{"formula": "La1 Ni4 Zn1", "sg": "Cmmm", "xc": "DFT (r2SCAN)", "electric field gradient V_zz at La [×10²¹ V/m²]": 6.71, "η_Q(La)": 0.12, "unsigned quadrupole coupling constant (QCC) of La [MHz]": 33.4, "frequency of the uppermost La NQR line [MHz]": 7.15, "electric field gradient V_zz at Zn [×10²¹ V/m²]": -6.72, "η_Q(Zn)": 0.98}
{"formula": "La6PtAg", "sg": "I4/mmm", "xc": "DFT (r2SCAN)", "electric field gradient V_zz at Ag [×10²¹ V/m²]": -6.99, "η_Q(Ag)": 0.00}
{"formula": "Li2Zr2Ni2GaAl", "sg": "P-4m2", "xc": "DFT (r2SCAN)", "electric field gradient V_zz at Li [×10²¹ V/m²]": 0.008, "η_Q(Li)": 0.92, "unsigned quadrupole coupling constant (QCC) of Li [MHz]": 0.0081, "frequency of the uppermost Li NQR line [MHz]": 0.0046, "electric field gradient V_zz at Ni [×10²¹ V/m²]": 0.53, "η_Q(Ni)": 0.97}
{"formula": "Ag1 Se6 Tl3 Zr2", "sg": "C2/m", "xc": "r2SCAN+rVV10", "electric field gradient V_zz at Ag [×10²¹ V/m²]": -2.33, "η_Q(Ag)": 0.78, "electric field gradient V_zz at Zr [×10²¹ V/m²]": -1.80, "η_Q(Zr)": 0.13, "unsigned quadrupole coupling constant (QCC) of Zr [MHz]": 7.68, "frequency of the uppermost Zr NQR line [MHz]": 2.30}
{"formula": "BaLaIr", "sg": "R-3m", "xc": "r2SCAN+rVV10", "electric field gradient V_zz at Ba [×10²¹ V/m²]": -0.62, "η_Q(Ba)": 0.00, "unsigned quadrupole coupling constant (QCC) of Ba [MHz]": 3.55, "frequency of the uppermost Ba NQR line [MHz]": 1.78, "electric field gradient V_zz at La [×10²¹ V/m²]": 4.53, "η_Q(La)": 0.00}
{"formula": "Ba1 Ni1 Zn3", "sg": "Cmcm", "xc": "DFT (r2SCAN)", "electric field gradient V_zz at Ba [×10²¹ V/m²]": -12.5, "η_Q(Ba)": 0.32, "unsigned quadrupole coupling constant (QCC) of Ba [MHz]": 71.6, "frequency of the uppermost Ba NQR line [MHz]": 36.4, "electric field gradient V_zz at Ni [×10²¹ V/m²]": -4.06, "η_Q(Ni)": 0.07}
{"formula": "Hf2MoGa", "sg": "P4/mmm", "xc": "DFT (r2SCAN)", "electric field gradient V_zz at Hf [×10²¹ V/m²]": -13.9, "η_Q(Hf)": 0.93, "unsigned quadrupole coupling constant (QCC) of Hf [MHz]": 1135, "frequency of the uppermost Hf NQR line [MHz]": 220, "electric field gradient V_zz at Mo [×10²¹ V/m²]": -5.12, "η_Q(Mo)": 0.00}
{"formula": "Ca1 Pd8 Sc3", "sg": "R3m", "xc": "DFT (r2SCAN)", "electric field gradient V_zz at Ca [×10²¹ V/m²]": 0.12, "η_Q(Ca)": 0.00, "unsigned quadrupole coupling constant (QCC) of Ca [MHz]": 0.119, "frequency of the uppermost Ca NQR line [MHz]": 0.025}
{"formula": "Cr1 Hf1 Si1", "sg": "P4/nmm", "xc": "DFT (r2SCAN)", "electric field gradient V_zz at Hf [×10²¹ V/m²]": -5.80, "η_Q(Hf)": 0.00, "unsigned quadrupole coupling constant (QCC) of Hf [MHz]": 472, "frequency of the uppermost Hf NQR line [MHz]": 101, "electric field gradient V_zz at Cr [×10²¹ V/m²]": 0.81, "η_Q(Cr)": 0.00}
{"formula": "Pd9Al2Te", "sg": "P4/mmm", "xc": "DFT (r2SCAN)", "electric field gradient V_zz at Al [×10²¹ V/m²]": -0.12, "η_Q(Al)": 0.00, "unsigned quadrupole coupling constant (QCC) of Al [MHz]": 0.439, "frequency of the uppermost Al NQR line [MHz]": 0.132, "electric field gradient V_zz at Te [×10²¹ V/m²]": 11.0, "η_Q(Te)": 0.00}
{"formula": "Zr2Zn2C", "sg": "R-3m", "xc": "DFT (r2SCAN)", "electric field gradient V_zz at Zr [×10²¹ V/m²]": 4.10, "η_Q(Zr)": 0.00, "unsigned quadrupole coupling constant (QCC) of Zr [MHz]": 17.5, "frequency of the uppermost Zr NQR line [MHz]": 5.24, "electric field gradient V_zz at Zn [×10²¹ V/m²]": -3.55, "η_Q(Zn)": 0.00}
{"formula": "B2 Ge1 O6 V1", "sg": "R-3", "xc": "r2SCAN+U", "electric field gradient V_zz at Ge [×10²¹ V/m²]": -0.25, "η_Q(Ge)": 0.02, "unsigned quadrupole coupling constant (QCC) of Ge [MHz]": 1.21, "frequency of the uppermost Ge NQR line [MHz]": 0.201, "electric field gradient V_zz at V [×10²¹ V/m²]": -1.35, "η_Q(V)": 0.01}
{"formula": "H1 I3 O8", "sg": "P2_1/c", "xc": "r2SCAN+rVV10", "electric field gradient V_zz at H [×10²¹ V/m²]": 2.85, "η_Q(H)": 0.12, "unsigned quadrupole coupling constant (QCC) of H [MHz]": 0.197, "frequency of the uppermost H NQR line [MHz]": 0.154}
{"formula": "NiCo3Se4", "sg": "P-43m", "xc": "DFT (r2SCAN)", "electric field gradient V_zz at Ni [×10²¹ V/m²]": -0.08, "η_Q(Ni)": 0.00, "unsigned quadrupole coupling constant (QCC) of Ni [MHz]": 0.297, "frequency of the uppermost Ni NQR line [MHz]": 0.149, "electric field gradient V_zz at Co [×10²¹ V/m²]": 6.46, "η_Q(Co)": 0.21}
{"formula": "Cu1 Sc2 Zn1", "sg": "P4/mmm", "xc": "DFT (r2SCAN)", "electric field gradient V_zz at Sc [×10²¹ V/m²]": 0.16, "η_Q(Sc)": 0.00, "unsigned quadrupole coupling constant (QCC) of Sc [MHz]": 0.875, "frequency of the uppermost Sc NQR line [MHz]": 0.187, "electric field gradient V_zz at Cu [×10²¹ V/m²]": -0.04, "electric field gradient V_zz at Zn [×10²¹ V/m²]": -0.02}
{"formula": "Sc4NbCo5", "sg": "P4/mmm", "xc": "DFT (r2SCAN)", "electric field gradient V_zz at Nb [×10²¹ V/m²]": 5.90, "η_Q(Nb)": 0.00, "unsigned quadrupole coupling constant (QCC) of Nb [MHz]": 45.7, "frequency of the uppermost Nb NQR line [MHz]": 7.61}